DFT results

Crystal; System; Functional; Remark; Result
amorphous Al2O3 with an unpassivated surface; ligand transfer O* + CCl4 → O-CCl3* + Cl*, which hands Cl to a top Al atom (originally bonded to 3 O), simulation cell with a 1.11 nm² cross-section parallel to the surface; r2SCAN+rVV10; "not checked against measurements; one patch of a glass that a learned potential made"; "activation barrier (from the adsorbed state) 0.50 eV; transition-state energy (relative to the separated reactants) -0.17 eV; reverse barrier 2.32 eV; overall barrier (largest rise from any state to a later one) 0.50 eV"
hydrogen-passivated (2×1) reconstruction of the silicon (001) surface, outside the reaction site; "reaction AsH2* + H* → AsH* + H2(g) (elimination from an adsorbed fragment; the group's H leaves with the other site's H) at neighbouring atoms of two dimers in one row (Si-AsH2 and Si-H), cell cross-section 2.36 nm² parallel to the surface"; HSE06-D3(BJ)//r2SCAN+rVV10; "not checked against measurements; a spin crossing wasn't calculated; its electronic state is in doubt; the saddle may be that of another motion"; "activation barrier 2.09 eV; overall barrier (largest rise from any state to a later one, desorption included) 2.11 eV"